Simulation summary

YGaN2 [P-4m2, #115], biaxially strained by +1.5% in the (110) plane by LAK => calculated smallest valence-to-conduction band gap at the same k-point 2.223 eV